tetragonal P2 Sc3 [P4/m, No. 83]
functional: GGA-PBE
unit-cell edge length a: 10.11 Å
c lattice constant: 3.762 Å

(0 1 0)-oriented orthorhombic Hf1 O8 Ti1 W2 surface [Cmmm, No. 65], 10.3 Å thick film
functional: revPBE
remark: doubtful: it includes the strain energy of another functional's geometry
surface energy σ: 0.79 J m-2

Al2 Ti1, (001) surface slab, ca. 12 Å thick
functional: WC
electron work function: 4.32 eV

Ta2NbGe6 [C222], (001) surface, 6.8 Å film
functional: MACE-MPA-0 (machine-learned potential)
surface energy σ: 1.50 J m-2